Calculated properties

the reaction MoCpN(CO)* → MoCpN* + CO* on Mo(110) by optB88-vdW//rev-vdW-DF2 (remark: this method puts whole depositions too far uphill) → energy change of the surface reaction, each species adsorbed on its own 0.74 eV
*CH3C(C)CH3 → *CH3C(C)CH2 + *H on the Al/Ni-terminated NiAl(110) facet by r2SCAN+rVV10//rev-vdW-DF2 (remark: not checked against measurements) → energy change of the surface reaction, each species adsorbed on its own 0.26 eV
bare Ru(0001), reaction [C6H13S]* + Ru(tmm)(CO)3 → [C6H13S]Ru(tmm)(CO)2* + CO (Ru(tmm)(CO)3 = tricarbonyl(trimethylenemethane)ruthenium) at a full inhibitor layer of hexanethiol (bound by HexSH → C6H13S* + ½ H2; 5.7 per nm²), 1.57 nm² cell by optB88-vdW//r2SCAN+rVV10 (remark: not checked against measurements; a spectator ligand has slipped on or left its metal) → reaction energy from the separated reactants to the adsorbed products 1.12 eV, reaction energy between isolated reactants and isolated products 2.33 eV
surface reaction cyclo[CH2CH2CH2CHCHCH](ads) → chd(ads) + H(ads) on Ni(111), chd: 1,3-cyclohexadiene by optB88-vdW//rev-vdW-DF2 (remark: not checked against measurements) → energy change of the surface reaction, each species adsorbed on its own -0.02 eV
scission of surface-bound Rh(C2H4)(PF3)2 into surface-bound Rh(PF3)2 and C2H4 on Rh(111) by optB88-vdW//rev-vdW-DF2 (remark: this method puts whole depositions too far uphill) → energy change of the surface reaction, each species adsorbed on its own -0.03 eV
scission of surface-bound SiBr3CH3 into surface-bound SiBr3 and CH3 on W(110) by RPBE//rev-vdW-DF2 (remark: not checked against measurements) → energy change of the surface reaction, each species adsorbed on its own -1.55 eV
SiOCH, modeled as methylated amorphous SiO2 with 2.8 Si-CH3 and 1.4 OH per nm², reaction OH* + toluidine → C7H8N* + H2O (toluidine = p-toluidine), 1.45 nm² periodic slab model by HSE06-D3(BJ)//r2SCAN+rVV10 (remark: not checked against measurements; one patch of a glass that a learned potential made; the slab may have a lower form) → reaction energy from the separated reactants to the adsorbed products -0.29 eV, reaction energy between isolated reactants and isolated products 0.03 eV, product desorption energy 0.32 eV
SiF2CH3(ads) → SiFCH3(ads) + F(ads) on Si-terminated CoSi2(111) by r2SCAN+rVV10//rev-vdW-DF2 (remark: not checked against measurements) → energy change of the surface reaction, each species adsorbed on its own 0.24 eV
the reaction CH2CCHCCH2* → CH2CCH* + CH2C* on Al/Sc-terminated Al3Sc(111) by optB88-vdW//rev-vdW-DF2 (remark: not checked against measurements) → energy change of the surface reaction, each species adsorbed on its own 0.11 eV
surface step CCHCHC* + O* → CCHCC* + OH* on the (0001) face of cobalt by r2SCAN+rVV10//rev-vdW-DF2 (remark: not checked against measurements; its magnetic state may differ from rev-vdW-DF2's) → energy change of the surface reaction, each species adsorbed on its own 0.12 eV
the reaction CH2CH2CH2C* → CHCH2CH2C* + H* on Ir(111) by optB88-vdW//rev-vdW-DF2 (remark: not checked against measurements) → energy change of the surface reaction, each species adsorbed on its own 0.14 eV
bare Cu(111), reaction Mo(NMe2)4 → Mo(NMe2)3* + NMe2* (Mo(NMe2)4 = tetrakis(dimethylamido)molybdenum), 0.88 nm² cell by rev-vdW-DF2//r2SCAN+rVV10 (remark: not checked against measurements) → E(adsorbed products) − E(separated reactants), with the surface annealed -1.32 eV
the reaction BBB* → B2* + B* on Al-terminated γ-TiAl(110) by optB88-vdW//rev-vdW-DF2 (remark: not checked against measurements) → energy change of the surface reaction, each species adsorbed on its own 0.80 eV
amorphous Al2O3 film surface with an areal OH density of 7.2/nm², reaction O-H* + Mo(NMe2)4 → O-Mo(NMe2)3* + HNMe2 (Mo(NMe2)4 = tetrakis(dimethylamido)molybdenum) at a full inhibitor layer of bis(dimethylamino)dimethylsilane (bound by SiMe2(NMe2)2 + H* → SiC4H12N* + C2H7N; 1.8 per nm²), less one molecule per cell,, 1.11 nm² periodic slab model by r2SCAN+rVV10 (remark: not checked against measurements; its electronic state is in doubt; one patch of a glass that a learned potential made; the slab has a lower form) → reaction energy between isolated reactants and isolated products -0.61 eV
Br atom transfer from adsorbed SiBr2CH3 to the Si-terminated C54-TiSi2(111) surface, leaving SiBrCH3* by r2SCAN+rVV10//rev-vdW-DF2 (remark: not checked against measurements) → energy change of the surface reaction, each species adsorbed on its own -0.12 eV
SiICH2CHCH2_ad → SiCH2CHCH2_ad + I_ad on RhSi(011) (MnP-type, Si-terminated, axes b < a < c) by rev-vdW-DF2 (remark: not checked against measurements) → energy change of the surface reaction, each species adsorbed on its own -0.04 eV
Si0.5Ge0.5(100)-(2×1) surface, each dimer atom capped by one H, etch step (*Si)2(*SiH)GeH + H(g) → (*Si)(*SiH)GeH2 + *Si• (H• breaking the Ge-Si back bond, from the Ge side), one Ge at the site coordinated before the step to H at 1.54 Å and Si at 2.40, 2.41 and 2.44 Å, 1.22 nm² simulation cell by rev-vdW-DF2//r2SCAN+rVV10 (remark: not checked against measurements; one random arrangement of the alloy) → reaction energy relative to the separated reactants -0.98 eV
fluorinated hexagonal wurtzite (P6_3mc) ZnO(10-10) with 11.9 F/nm², ligand transfer F* + SiHCl(CH3)2 → H* + SiFCl(CH3)2, which hands H to a top Zn atom (originally bonded to 4 F and 1 O), in-plane supercell area: 1.34 nm2 by HSE06-D3(BJ)//r2SCAN+rVV10 (remark: not checked against measurements; other bonds change too; the surface is metastable, as it has a lower form) → ΔE (separated reactants → separated products) -0.04 eV, ΔE from separated reactants to adsorbed products, prior to desorption -0.86 eV, desorption energy (E_des) of the gas-phase product 0.83 eV
borosilicate glass with four B to 15 Si (modelled as Si30B8O72), reaction B-O + HF → B-F + H-O of one molecule with one B-O bond, at one 1.37 Å bond picked for a low transition state, with the attacked B bonded to 3 O, and the leaving O to 1 B and 1 Si at an angle of 125° to the bond by PBE0-D3(BJ) on r2SCAN+rVV10 geometries (remark: the same calculation in r2SCAN+rVV10 missed its lab check on reaction energies; the glass is a bond-switching model; the attacked bond doesn't fully break) → net reaction energy E_rxn (reference: molecule in vacuum and empty glass matrix, negative values favorable) -0.35 eV
amorphous MgSiO3 network, reaction Si-O + NH3 → Si-NH2 + H-O of one molecule with one Si-O bond, one typical scissile bond of 1.61 Å, first coordination shell of the attacked Si: 4 O, of the leaving O: 1 Si, 3 Mg at 82°, 99° and 113° from the bond by PBE0-D3(BJ) on r2SCAN+rVV10 geometries (remark: the same calculation in r2SCAN+rVV10 missed its lab check on reaction energies; a learned potential made the glass; other bonds change too; the search is unsure in glasses with a metal; the attacked bond doesn't fully break) → net reaction energy E_rxn (reference: molecule in vacuum and empty glass matrix, negative values favorable) 1.28 eV
reaction C2* → 2 C* on Mo/N-terminated β-Mo2N(001) by r2SCAN+rVV10//rev-vdW-DF2 (remark: not checked against measurements) → energy change of the surface reaction, each species adsorbed on its own -1.43 eV
bare TiN(100), reaction BuCCH → C6H9* + H* (by C-H scission, on the surface's metal atoms; BuCCH = 1-hexyne), 1.16 nm² cell by r2SCAN+rVV10 (remark: not checked against measurements) → E(adsorbed products) − E(separated reactants), with the surface annealed -0.65 eV
SiHF3(ads) → SiHF2(ads) + F(ads) on Si-terminated TaSi2(10-12) by RPBE//rev-vdW-DF2 (remark: not checked against measurements) → energy change of the surface reaction, each species adsorbed on its own 0.12 eV
SiClF2(ads) → SiClF(ads) + F(ads) on Si-terminated PtSi(011) (axes b < a < c) by RPBE//rev-vdW-DF2 (remark: not checked against measurements) → energy change of the surface reaction, each species adsorbed on its own -0.03 eV